We ran PBEsol on MgZn₂In₂O₆ in #160 (under biaxial strain of +1.6% in the (0001) plane) and found that its average electron effective mass is 0.18 m0.
When zinc-blende CdS (under biaxial strain of +1.5% in the (111) plane) is calculated with RPBE+D3, the average electron effective mass is 0.13 m0. In experiments on unstrained CdS (phase not stated), the electron mass is 0.21 m_e (averaged effective mass).
When ScSb₃Se₄Te₂ in #160 is calculated with PBE+D3(BJ), the average electron effective mass is 0.39 m0.
We ran LDA on Sc₂BN₃ in #186 and found that its average electron effective mass is 0.39 m0.
When YAlN₂ in #187 is calculated with RPBE (remark: doubtful: the gap is so narrow that the bands may be inverted), the average electron effective mass is 0.11 m0.
When In6P5As in C222 (+2.4% biaxial strain in the (001) plane, other dimensions held) is calculated with r2SCAN, the average electron effective mass is 0.04 m0.
When Mg₃Al₂O₆ in #160 is calculated with PBE+D3, the average electron effective mass is 0.35 m0.
We ran GFN1-xTB (tight binding) on ordered Sn₀.₂Si₀.₈C in #119 (under biaxial strain of +1.5% in the (100) plane) and found that its average electron effective mass is 0.45 m0.
We ran PBE on YInAl₂N₄ in #10 (remark: doubtful) and found that its average electron effective mass is 0.31 m0.
When Pb₂Ge₂Se₂TeS in #6 is calculated with PBE, the average electron effective mass is 0.36 m0.
We ran GLLB-SC on Si6Ge5Sn in Cm and found that its average electron effective mass is 0.08 m0.
We ran PBEsol on MgPbS₂ in #59 and found that its average electron effective mass is 0.27 m0.